Simulation summary

formula	symmetry	case	theory	result
Pt4Pd2Si3	Amm2	+1.12% shear strain between [010] and [100]	rev-vdW-DF2	calculated electronic band gap 0.00 eV
SrHfO3	Imma, #74	-	DFT-PBE	longest center-to-vertex distance in the O coordination polyhedron 2.102 Å
ordered Hf0.5Ti0.5Ge	Pmma, #51	-	DFT-PBEsol	longest center-to-vertex distance in the Hf coordination polyhedron 3.102 Å
LiBiCl4	-	sheet	DFT-r2SCAN	calculated smallest direct gap 3.560 eV